Simulation summary

Ti8Rh7Al15 (Imm2)
functional: r2SCAN
bulk resistivity times mean free path along the axis where the product is largest: 42.1 ×10⁻¹⁶ Ω m²

Sc3IrAg (Cmcm, no. 63)
functional: r2SCAN
bulk resistivity times mean free path along the axis where the product is largest: 34.0 ×10⁻¹⁶ Ω m²
current spin polarization: -7 %

La2Ir5Ge3 (Ibam, no. 72)
functional: r2SCAN
bulk resistivity times mean free path along the axis where the product is largest: 39.6 ×10⁻¹⁶ Ω m²

YMgZn3 (Cmcm, no. 63)
functional: r2SCAN
bulk resistivity times mean free path along the axis where the product is largest: 47.3 ×10⁻¹⁶ Ω m²

ScMg5 (Cmmm)
functional: r2SCAN
bulk resistivity times mean free path along the axis where the product is largest: 17.3 ×10⁻¹⁶ Ω m²

ZrNbSi (I4/mmm, no. 139)
functional: r2SCAN
bulk resistivity times mean free path along the axis where the product is largest: 20.5 ×10⁻¹⁶ Ω m²

CaLa5 (P-62m, no. 189)
functional: r2SCAN
bulk resistivity times mean free path along the axis where the product is largest: 35.6 ×10⁻¹⁶ Ω m²

La3Rh7Pd2 (R-3m, no. 166)
functional: r2SCAN
bulk resistivity times mean free path along the axis where the product is largest: 19.8 ×10⁻¹⁶ Ω m²

ZrSn2 (P6_222, no. 180)
functional: r2SCAN
bulk resistivity times mean free path along the axis where the product is largest: 20.3 ×10⁻¹⁶ Ω m²

BaCu2Zn3 (Cmcm, no. 63)
functional: r2SCAN
bulk resistivity times mean free path along the axis where the product is largest: 19.0 ×10⁻¹⁶ Ω m²

ordered Mg1.5Zn2.5Ga3 (Pmmn, no. 59)
functional: r2SCAN
bulk resistivity times mean free path along the axis where the product is largest: 18.6 ×10⁻¹⁶ Ω m²

Y3Ni4Si4 (Immm, no. 71)
functional: r2SCAN
bulk resistivity times mean free path along the axis where the product is largest: 21.8 ×10⁻¹⁶ Ω m²